DFT results

Task: estimate the HSE06 result for a germanium dopant on a phosphorus site in zinc-blende InP (charge 0, spin 1/2, about C1 symmetry, nucleus: In with 3 P at 2.56 to 2.57 Å and 1 Ge at 2.57 Å, 2.57 Å from the atom with the most spin) (remark: sensitive to the k-mesh; the isotropic part lacks core polarization).
Answer: principal ¹¹⁵In hyperfine value (smallest in size) -97.7 MHz, principal ¹¹⁵In hyperfine value (middle in size) -98.9 MHz and principal ¹¹⁵In hyperfine value (largest in size) -103 MHz

Task: estimate the HSE06 result for the magnesium-zirconium pair (Mg_In–Zr_In) in cubic In2O3 (charge +1, spin 1/2, on the In site with 6 O at a mean 2.18 Å and the In site with 6 O at a mean 2.19 Å, about C1 symmetry, nucleus: In with 6 O at 2.12 to 2.32 Å, 4.82 Å from the atom with the most spin) (remark: the isotropic part lacks core polarization).
Answer: principal ¹¹⁵In hyperfine value (smallest in size) -52.7 MHz, principal ¹¹⁵In hyperfine value (middle in size) -56.8 MHz and principal ¹¹⁵In hyperfine value (largest in size) -57.1 MHz